Computed values

NaVO₂(SeO₄)·H₂O in #14, (10-2) face | DFT (r2SCAN) | γ_surf 0.22 J m-2
Y4C5 in Pbam, (100) surface | r2SCAN+rVV10 | γ_surf 1.58 J m-2
calcium nickel fluoride (CaNiF₆) in #148 | r2SCAN+U+rVV10 | E_form -2.59 eV/atom
Mg-Ga compound Mg₇Ga in #123 | r2SCAN+rVV10 | E_form -0.01 eV/atom
TiMnAs2 in P-3m1, (01-12) surface | DFT (r2SCAN) | electron work function 4.58 eV
Ti-Mo-Ga compound Ti₃MoGa₂ in #164 | DFT (r2SCAN) | mass density 6.75 g/cm³ | formation energy with respect to competing phases -45 meV/atom | atomization energy per atom 4.73 eV/atom | density of states at the Fermi level 0.44 per eV per atom
yttrium aluminum telluride (YAlTe₃) in #40 | hybrid DFT (HSE06) | calculated band-gap energy 1.62 eV
lanthanum iridium iodide (La₄Ir₂I₃) in #164 | DFT (r2SCAN) | r2SCAN superconducting gap anisotropy on the Fermi surface 25 % | coherence length ξ of the defect-free superconductor calculated with the r2SCAN functional 245 nm | r2SCAN London penetration depth λL in the clean limit 119 nm | λ⟨ω²⟩ 47.4 meV² | logarithmic average phonon frequency ω_log in r2SCAN 7.9 meV
potassium titanium oxide (K₂Ti₂O₅) in #12, (001) face | DFT (r2SCAN) | γ_surf 0.37 J m-2
LiNbO3-type LiTaO₃, temperature: 300 | Boltzmann equation in the hybrid HSE06 | mean phonon thermal conductivity at 300 K from Boltzmann transport with the HSE06 hybrid functional 5.96 W m⁻¹ K⁻¹ | smallest eigenvalue of κ_lat (HSE06, phonon BTE, T = 300 K) 5.31 W m⁻¹ K⁻¹ | κL,max/κL,min at 300 K (HSE06, BTE) 1.37 | mean ratio of phonon linewidth to phonon frequency at 300 K from the Boltzmann equation with HSE06 force constants 3.10 % | wave-like tunneling fraction of κL at 300 K from the Boltzmann transport equation with HSE06 7.00 %; vs measured: thermal conductivity 4.4 W/(m K) (298 K)
bismuth thorium telluride (BiTh₃Te₂) in #123 | r2SCAN+rVV10 | mass density 11.09 g/cm³ | formation energy with respect to competing phases 14 meV/atom | atomization energy per atom 5.52 eV/atom | density of states at the Fermi level 0.50 per eV per atom
BaNb2O6 in Pbam, temperature: 300 | hybrid DFT (HSE06) | c-axis lattice thermal conductivity at 300 K from the Boltzmann transport equation with HSE06 6.28 W m⁻¹ K⁻¹
rubidium potassium silver phosphide (RbK₂Ag₃P₂) in #166 | r2SCAN+rVV10 | incompressibility 31 GPa
ordered LiIn₀.₅Al₀.₅Te₂ in #82, (102) face | DFT (r2SCAN) | γ_surf 0.39 J m-2
silver scandium selenide (AgScSe₂) in #164 | DFT (r2SCAN) | incompressibility 69 GPa
stibnite-type Bi₂S₃ | hybrid DFT (HSE06) | calculated band-gap energy 1.98 eV; vs measured: band gap 1.3 eV (298 K)